Task: estimate the r2SCAN meta-GGA result for an As_Te-P_Te pair in sphalerite-type CdTe (charge state +2, C1 symmetry) (remark: the defect has a further local mode, which wasn't calculated).
Answer: P–As bond length at the defect (64-site supercell, single k-point) 2.334 Å and net spin magnetic moment 0 Bohr magnetons